Simulation summary

PBEsol ΔSCF on r²SCAN+rVV10 geometries predicts that a surface Ge atom (bonded to 3 Ge, and to F of the adsorbate; 0.6 Å below the adsorbate-free surface's top heavy atom) beside reacted SF4 (split into F2S (on Ge) and 2 × F (on Ge)) on pristine p(2×2)-reconstructed Ge(100) with buckled dimers (coverage 0.78 × 10¹⁴ cm⁻²) (remark: its lab check passed, but had no case like this; a 3p hole stands in for the 3d one; other products may be lower) has an E_B(Ge 3d5/2) (adsorbate-free surface E_vac = 0, calibrated to one experimental line) of 34.52 eV and a Ge 3d5/2 CLS relative to the substrate component of 0.69 eV.